- rhombohedral CuGaS$_2$ (space group R-3m, #166): RPA@r2SCAN formation energy -0.6 eV/atom